Computed values

Within PBE+D3(BJ), WMoS3Se (P3m1) (-1.5% biaxial strain in the (0001) plane) is found to have a strain energy of 7.574 meV atom⁻¹ and an avg. in-plane stress (+ = tension) of -4.398 GPa.
diindium trisulfide (R-3, rhombohedral) was studied in HSE03, where its computed minimum vertical band gap equals 1.162 eV. When In2S3 (β, I41/amd) is measured, the smallest direct gap is 2.03 eV (300 K, optical).
LiMgAs (P4/nmm, tetragonal) was studied in PBEsol, where its softest optical mode frequency at q = 0 (negative if unstable) equals 108.0 cm-1.
CoPt2RuSi4 (Pm) was studied in r2SCAN, where its volume equals 13.8 Å³/atom.
Within PBEsol, Rb2Ge2Br3I3 (Cm, monoclinic) is found to have a volume of 37.0 Å³/atom.
Within EAM (force field), Fe3CoPd4Ni4 (Pmm2, orthorhombic) ((001) biaxial strain, ε = +1.6%) is found to have a volume of 12.7 Å³/atom.
Ga4InAs5 (R3m, rhombohedral) was studied in LAK (remark: doubtful: it includes the strain energy of another functional's geometry), where its formation energy from the elements equals -0.46 eV atom⁻¹.
Sn2HfSiO8 (R3m, rhombohedral) (at the lattice parameters of Sn2GeSiO8) was studied in r2SCAN, where its mean NN distance equals 1.740 Å and its average nearest-neighbor distance at the 4-coordinate Hf site equals 1.858 Å.
Hf2V3N5 (R-3m) was studied in LAK, where its mean density of states in a window of roughly ±0.2 eV centred on EF equals 0.641 states/eV per atom.
Within PBE, In3Au (Fm-3m, cubic) is found to have a volume of 24.6 Å³/atom.
Within r2SCAN, potassium orthomolybdate (Fd-3m, cubic) (remark: doubtful) is found to have an electron band mass of 4.50 m₀.
Within r2SCAN, CdCo5O6 (P3m1, trigonal) (P = 8 GPa) is found to have a mean density of states in a window of roughly ±0.4 eV centred on EF of 0.208 states/eV per atom, a spin polarization ratio near the Fermi energy of -73.23 % and a largest atomic spin magnetic moment of 2.627 μB.